Calculated properties

r2SCAN+rVV10 gives ScNb4Te8 [P63/mmc] an electrons per atom (filled shells, Te 5p) of 4.2 and a band centre from the Fermi level (filled shells, Te 5p) of -3.21 eV.